Compound & Case & Theory & Remark & Initial-state O 1s core-level binding energy shift relative to the O average in the defect-free film [eV] & O 1s BE shift (initial state only, same atom, defective minus pristine) [eV] \\
\hline
non-crystalline InGaZnO$_4$ formed by cooling at 270 kelvin per picosecond & O atom (bonded to 1 In, 1 Ga and 1 Zn; to 2 In, 1 Ga and 1 Zn without the defect; 3.99 Å from the defect) at an O vacancy holding two H (charge +2; as one H on metal and a hydroxyl; the missing O was bonded to 2 Ga and 1 Zn; nearest metals Ga at 1.8 Å, Zn at 1.9 Å, Ga at 2.4 Å, In at 2.8 Å and Zn at 3.6 Å) & r2SCAN & not checked against measurements; a learned potential made the glass; includes a lasting rearrangement of the glass; without the cell's charged background, about 0.2 eV higher per unit of positive charge; with the core hole its sign may differ & -0.06 & -0.16 \\